Calculated properties

r²SCAN run on MnFeHfN3 (Cmc2_1, orthorhombic) finished: heat of formation = -0.85 eV/atom
r2SCAN+rVV10 run on BiCu3SnS4 (P1, triclinic) finished: heat of formation = -0.36 eV/atom
r2SCAN+rVV10 run on CoPt2Te4 (Fd-3m) finished: heat of formation = -0.25 eV/atom
GGA-PBEsol run on Fe5Si3 (I4/mcm, tetragonal) finished: heat of formation = -0.43 eV/atom; vs experiment: Fe5Si3 (P63/mcm): formation enthalpy -244.8 kJ/mol
r²SCAN run on YSc4N5 (P4/nmm) finished: heat of formation = -2.09 eV/atom
HSE06+D3 run on Nb2MoO7 (P2_1/c, monoclinic) finished: heat of formation = -2.43 eV/atom
r2SCAN+rVV10 run on AgGa2As (Cmc2_1, orthorhombic) finished: heat of formation = -0.18 eV/atom
r2SCAN+rVV10 run on TiMoCo2Si2 (I-42d, tetragonal) finished: heat of formation = -0.56 eV/atom
r²SCAN run on Zr3NbC4 (R-3m, rhombohedral) finished: heat of formation = -0.92 eV/atom
r²SCAN run on Ca4SnBi4 (Cmce) finished: heat of formation = -0.77 eV/atom
r²SCAN run on CaNiH3 (Pm-3m) finished: heat of formation = -0.52 eV/atom
r2SCAN+rVV10 run on Au2Ir2Te5 (R-3m, rhombohedral) finished: heat of formation = -0.10 eV/atom